Calculated properties

SrNi4O8 in R-3m, start: r²SCAN+U by spin-polarised G0W0@r2SCAN+U (with r2SCAN+U's spin-orbit coupling added) -> margin from the conduction edge up to the lowest empty d level by G0W0 from r2SCAN+U with spin-orbit coupling 0.00 eV